[GGA-PBEsol] CNNb₂ [P3m1, #156], (112̄0) surface, 7.7 Å slab: theoretical band gap = 0.00 eV